Computed values

HISS predicts that vacant O site near the boundary between non-crystalline SiO2 and non-crystalline InGaZnO4 (layer: amorphous SiO2, distance from interface 1: 5.6 Å, bonded atoms: 2 Si) (remark: one site in one model; shallow levels aren't counted) has a most stable charge state over the full EF range of the a-InGaZnO4 bandgap of 2 e.